Compound  Symmetry  System  Theory  Remark  Result
Cu₂In  R3m, rhombohedral  keeping the Ag₂In lattice  BEEF-vdW  -  density of states N(E) averaged over approximately EF ± 0.2 eV 0.401 states/eV per atom; orientationally averaged unscreened plasma frequency 7.813 eV; Drude plasma frequency for light polarized in the basal plane 8.140 eV; intraband plasma frequency ωp (E ∥ c) 7.113 eV; direction-averaged ρλ 9.346 10⁻¹⁶ Ω m²; ρλ perpendicular to the c-axis 8.536 10⁻¹⁶ Ω m²
Cs2NaZnF6  Fm-3m  at 8 GPa  AM05  doubtful: the average over energy may be far from the value at the Fermi level itself, and can even change the other way  density of states N(E) averaged over approximately EF ± 0.2 eV 0.955 states/eV per atom
LaScIn₄  P6/mmm, hexagonal  -  LDA  doubtful  density of states N(E) averaged over approximately EF ± 0.2 eV 0.447 states/eV per atom
B2 YCd  Pm3̄m, cubic  -  r2SCAN+D3(BJ)  -  density of states N(E) averaged over approximately EF ± 0.2 eV 0.868 states/eV per atom; average band velocity magnitude at EF 4.134 10⁵ m/s; orientationally averaged unscreened plasma frequency 4.404 eV; direction-averaged ρλ 12.60 10⁻¹⁶ Ω m²
Y₂ZnAl  P4/mmm, tetragonal  -  vdW-DF3-opt1  -  density of states N(E) averaged over approximately EF ± 0.2 eV 0.606 states/eV per atom; average band velocity magnitude at EF 3.452 10⁵ m/s; relative energy vs. the Fm3̄m polymorph -4.80 meV atom⁻¹
PdSb2  Pnnm  -2.4% uniaxial strain along [010]  vdW-DF3-opt2  -  density of states N(E) averaged over approximately EF ± 0.2 eV 0.383 states/eV per atom; energy relative to the unstrained structure 5.480 meV atom⁻¹; uniaxial stress σ (positive in tension) -3.134 GPa
Mo₃Co  Cmmm, orthorhombic  -  MVS  -  density of states N(E) averaged over approximately EF ± 0.2 eV 0.738 states/eV per atom; average band velocity magnitude at EF 4.196 10⁵ m/s
HfTiZn₂  P4mm, tetragonal  keeping the HfTiAg₂ lattice  OFR2  -  density of states N(E) averaged over approximately EF ± 0.2 eV 0.720 states/eV per atom; average band velocity magnitude at EF 3.488 10⁵ m/s
Pt₇Ga  Fm3̄m, cubic  keeping the Rh₇Ga lattice  PBEsol+SOC  doubtful  density of states N(E) averaged over approximately EF ± 0.2 eV 0.967 states/eV per atom
CuSnPTe  R3m, rhombohedral  -  PBEsol  -  density of states N(E) averaged over approximately EF ± 0.2 eV 0.243 states/eV per atom; average band velocity magnitude at EF 4.406 10⁵ m/s; Hill shear modulus 19.62 GPa; modulus of elasticity (Hill average) 53.28 GPa; elastic constant C11 86.85 GPa; elastic constant C12 56.50 GPa
Ni2CuGa3  P-3m1  on the lattice of Ni2CuAl3  HSE06  -  density of states N(E) averaged over approximately EF ± 0.2 eV 0.209 states/eV per atom
AgSbSe  C2/m  -  WC  -  density of states N(E) averaged over approximately EF ± 0.2 eV 0.207 states/eV per atom
Zn₂Sb  P6₃/mmc, hexagonal  -  LDA (VWN)  -  density of states N(E) averaged over approximately EF ± 0.2 eV 0.357 states/eV per atom
RuPt₂Au  P4/mmm, tetragonal  -  PBEsol  -  density of states N(E) averaged over approximately EF ± 0.2 eV 1.099 states/eV per atom; average band velocity magnitude at EF 3.494 10⁵ m/s; Hill shear modulus 87.74 GPa; modulus of elasticity (Hill average) 236.3 GPa; elastic constant C11 430.4 GPa; elastic constant C12 159.1 GPa
Sr₂Fe₃O₅  Cmmm, orthorhombic  -  r2SCAN+rVV10  -  density of states N(E) averaged over approximately EF ± 0.2 eV 0.213 states/eV per atom; spin polarization ratio near the Fermi energy -63.80 %; maximum site-projected spin moment 3.399 Bohr magnetons
NbW₆  R3̄m, rhombohedral  -  HSE12s  -  density of states N(E) averaged over approximately EF ± 0.2 eV 0.279 states/eV per atom
WPt₃  I4/mmm, tetragonal  under 5 GPa pressure  SG4  -  density of states N(E) averaged over approximately EF ± 0.2 eV 0.680 states/eV per atom; average band velocity magnitude at EF 4.262 10⁵ m/s
Cu2TiP2  P-3m1  on the lattice of Cu2HfP2  r2SCAN  -  density of states N(E) averaged over approximately EF ± 0.2 eV 0.206 states/eV per atom
Al₄NAs₃  Amm2, orthorhombic  +2% isotropic strain within the (010) plane  AM05  doubtful: the average over energy may be far from the value at the Fermi level itself, and can even change the other way  density of states N(E) averaged over approximately EF ± 0.2 eV 0.118 states/eV per atom
YNi₂Al  P4/mmm, tetragonal  keeping the ScNi₂Al lattice  mBEEF  -  density of states N(E) averaged over approximately EF ± 0.2 eV 0.534 states/eV per atom; average band velocity magnitude at EF 5.151 10⁵ m/s
HfZrB₄  Pmmm, orthorhombic  -  rSCAN  -  density of states N(E) averaged over approximately EF ± 0.2 eV 0.090 states/eV per atom
NiAs-type IrSn  P6₃/mmc, hexagonal  +1% isotropic strain within the (112̄0) plane  optB88-vdW  -  density of states N(E) averaged over approximately EF ± 0.2 eV 0.392 states/eV per atom; average band velocity magnitude at EF 7.720 10⁵ m/s; energy relative to the unstrained structure 2.225 meV atom⁻¹; mean in-plane normal stress in the tension-positive convention 1.799 GPa
Ti₃VCN  Imm2, orthorhombic  -  HSE06  -  density of states N(E) averaged over approximately EF ± 0.2 eV 0.354 states/eV per atom
Sc₄IrPd₃  P4/mmm, tetragonal  -  r2SCAN+SOC  doubtful  density of states N(E) averaged over approximately EF ± 0.2 eV 0.504 states/eV per atom